DFT results

Q: What does r²SCAN give for RbMnZrS₃ (Cmcm)?
A: The magnitude of the Mn quadrupole coupling constant is 31.7 MHz, the max. NQR freq. (Mn) is 9.49 MHz, the electric field gradient (EFG) V_zz at zirconium nuclei is 2.37 ×10²¹ V/m², the η_Q(Zr) is 0.45, the magnitude of the Zr quadrupole coupling constant is 10.1 MHz and the max. NQR freq. (Zr) is 2.92 MHz.

Task: estimate the r²SCAN result for ordered SrAu₂Ge₀.₅Si₁.₅ (P4̄m2).
Answer: magnitude of the Ge quadrupole coupling constant 42.3 MHz and max. NQR freq. (Ge) 7.05 MHz